Formula & Space group & System & Theory & Remark & Result \\
\hline
AuTe2I & Pmma, no. 51 & r2SCAN-optimized geometry with lattice parameters b < c < a & r²SCAN + SOC & without dispersion, so weakly bound layers or chains may lie too far apart; its Fermi surface is small, so slight doping could change this greatly & ρ₀λ product along a (constant mean free path approximation) 468 ×10⁻¹⁶ Ω m²; product of bulk resistivity and electron mean free path for current along b, with constant mean free path 104 ×10⁻¹⁶ Ω m²; (ρ₀λ)_c, constant mean free path 176 ×10⁻¹⁶ Ω m²; ρ0λ from the directionally averaged conductivity in the constant-mean-free-path approximation 172 ×10⁻¹⁶ Ω m² \\
adsorbed Cp layer on the Si-terminated NbSi2(10-12) surface & - & cell cross-section 2.05 nm^2 & RPBE//rev-vdW-DF2 & not checked against measurements; lies above a mixture of thinner and denser layers in rev-vdW-DF2 & average formation energy per adsorbate with respect to CH4 and H2 gases, 4.9 adsorbates/nm² 7.60 eV \\
(101) surface of α-cristobalite SiO2 with 4.9 Q³ silanols/nm² & - & band of the bend of OH bonded to Si (the higher in wavenumber of 2 such; one mode per cell) at the reacting site after the step O-HfCl3* + N2H4 → O-HfCl2(NHNH2)* + HCl (earlier: HfCl4 binds at O-H and loses Cl as HCl), supercell cross-section 1.6 nm² & DFT (PBEsol) & not checked against measurements; the product may have lower forms; rough, from few k-points & infrared intensity per cell, sum of the two in-plane polarizations 71 km/mol \\
P at the coincidence interface of Cu(111) with bcc Ta(110) & - & most stable site, one solute atom per 0.78 nm², matched at 14:10 surface cells, rotated by 10.2°, Ta strained by 3.1% and -2.7% & r2SCAN meta-GGA & an idealized interface, with no sites tried inside the Ta & minimum P-Cu distance from the solute 2.28 Å; minimum P-Ta distance from the solute 2.49 Å; Bader charge of solute P -0.95 e; phosphorus solute atomic volume from Voronoi analysis 13.1 Å^3 \\
decomposition of adsorbed cyclo[CH2CH2CHCHCH] to adsorbed cyclopentadiene and an adsorbed hydrogen atom on the Al/Ir-terminated (110) face of IrAl & - & - & optB88-vdW//rev-vdW-DF2 & the same calculation in rev-vdW-DF2 missed its lab check & Ea from the adsorbed reactant 0.65 eV \\
InGaZnO4 & P2/m & Hf on In's site next to interstitial O, Ga and Zn ordered in rows, charge 0, spin 1/2, on the In site with 6 O at a mean 2.19 Å, about Cs symmetry, nucleus: In with 6 O at 2.13 to 2.28 Å, 3.04 Å from the atom with the most spin, mean of 2 alike & DD-PBE0 on HSE06 geometries & this charge is never the stable one; the isotropic part lacks core polarization & indium-115 isotropic HFC constant -11.3 MHz; b(¹¹⁵In) (A∥ = a + 2b) -0.22 MHz \\
Si44N62H26 model of a-SiN:H with 20% hydrogen content & - & one NH3 molecule, bottleneck aperture in one simulation box, ringed by 9 Si and 9 N atoms, centered 1.7 Å from the closest atom of the empty glass, 1.66 Å N-to-H closest contact & transition-state theory on r²SCAN+rVV10 & not checked against measurements; the glass is a bond-switching model; for the intact gas, which may also react with the glass; uncertain by an order of magnitude or more; a real film may be far more permeable & base-10 logarithm of the gas permeability of that cell in mol/(m·s·Pa) at 200 °C in the dilute limit -27.1; base-10 logarithm of the gas permeability of that cell in mol/(m·s·Pa) at 400 °C in the dilute limit -23.7 \\
gas-phase protolysis Ir(EtCp)(chd) + HCl → Ir(chd)Cl + EtCpH & - & EtCpH: 1-ethylcyclopentadiene, chd: 1,3-cyclohexadiene & r²SCAN-D4//ωB97X-D3(BJ) & the same calculation in ωB97M-V missed its lab check on transition metals' reaction enthalpies & heat of reaction ΔH at 298 K 88.4 kJ/mol \\